Computed values

RPBE//rev-vdW-DF2 gives the reaction Ru(Me-amd)2(CO)2* + H* → Ru(Me-amd)(CO)2* + HMe-amd* on Ru(0001) (HMe-amd: N,N'-dimethylacetamidine, Me-amd: N,N'-dimethylacetamidinate) (remark: the saddle is only one stage's, and another may be higher; the barrier may be far too high, as the path may not begin at the reactant's lowest pose; DFT didn't follow the whole path) an activation barrier from the separately adsorbed reactants of 1.24 eV.

r²SCAN+rVV10//rev-vdW-DF2 predicts that the step in which adsorbed C2H4 and adsorbed O react to give adsorbed CH2CH and adsorbed OH on Rh(100) (remark: the same calculation in rev-vdW-DF2 missed its lab check) has an activation barrier from the separately adsorbed reactants of 1.13 eV.

rev-vdW-DF2 gives the reaction Ti(N(CH3)2)3(Cp)* + H* → Ti(N(CH3)2)3* + CpH* on Si-terminated C49-TiSi2(021) (axes a < c < b) (remark: this method missed its lab check; the path may rise further; only an estimate, as no saddle converged) an activation barrier from the separately adsorbed reactants of 1.76 eV.

r²SCAN+rVV10//rev-vdW-DF2 predicts that the elementary step TiCl4* + H* → TiCl3* + HCl* on Si/Ti-terminated Ti5Si3(0001) (remark: the same calculation in rev-vdW-DF2 missed its lab check; run without spin, with rev-vdW-DF2's change with spin added; the program warned about an electronic state; a much lower path may exist; the path's real top is probably higher; only an estimate, as no saddle converged) has an activation barrier from the separately adsorbed reactants of 2.74 eV.

optB88-vdW//rev-vdW-DF2 predicts that the surface step Si2H6* + I* → SiH3SiH2* + HI* on the Si-terminated NbSi2(10-12) surface carrying 5.2 preadsorbed I per nm² (surface cell area 1.53 nm²) (remark: the same calculation in rev-vdW-DF2 missed its lab check on clean surfaces' barriers; the surface itself rearranges; an adsorbed state may be short-lived; the barrier may be too high, as the path starts above the reactants' lowest state; the layer rearranges into a higher form than its reference, and a lower one may exist) has an activation barrier from the separately adsorbed reactants of 3.48 eV.

rev-vdW-DF2 gives the reaction Cu(hfac)* + H* → Cu* + Hhfac* on Al/Cu-terminated η2-CuAl(001) (axes b < c < a) (Hhfac: hexafluoroacetylacetone (enol), hfac: hexafluoroacetylacetonate) (remark: this method missed its lab check; the saddle is only one stage's, and another may be higher; DFT didn't follow the whole path) an activation barrier from the separately adsorbed reactants of 1.49 eV.

optB88-vdW//rev-vdW-DF2 gives Al(N(CH3)2)* + H* = Al* + HN(CH3)2* on Al-terminated NiAl(100) (remark: the same calculation in rev-vdW-DF2 missed its lab check; the saddle is only one stage's, and another may be higher; DFT didn't follow the whole path) an activation barrier from the separately adsorbed reactants of 1.50 eV.

optB88-vdW//rev-vdW-DF2 predicts that the reaction Pt(Cp)* + O* → Pt* + cyclo[CH(O)CHCHCHCH]* on Pt(111) (remark: the same calculation in rev-vdW-DF2 missed its lab check; the saddle is only one stage's, and another may be higher; a much lower path may exist; DFT didn't follow the whole path) has an activation barrier from the separately adsorbed reactants of 1.40 eV.

rev-vdW-DF2 gives the reaction Ni(EtCp)2* + O* → Ni(EtCp)* + cyclo[C(CH2CH3)(O)CHCHCHCH]* on Ni(111) (remark: this method missed its lab check; the path may rise further; only an estimate, as no saddle converged) an activation barrier from the separately adsorbed reactants of 0.47 eV.

r²SCAN+rVV10//rev-vdW-DF2 predicts that the surface step ZrI2* + H* → ZrI* + HI* on the Al-terminated (110) surface of D0_23 ZrAl3 (remark: the same calculation in rev-vdW-DF2 missed its lab check; the path's real top is probably higher; only an estimate, as no saddle converged; the top lies below the separated reactants or products) has an activation barrier from the separately adsorbed reactants of 2.09 eV.

RPBE//rev-vdW-DF2 gives the reaction HCl* + O* → OH* + Cl* on Al/Ru-terminated RuAl(110) (remark: the top lies below the separated reactants or products) an activation barrier from the separately adsorbed reactants of -0.04 eV.

rev-vdW-DF2 predicts that the step in which adsorbed NH3 and adsorbed Br react to give adsorbed NH2 and adsorbed HBr on W(110) (remark: this method missed its lab check; a lower path, on which other bonds change too, may exist) has an activation barrier from the separately adsorbed reactants of 1.85 eV.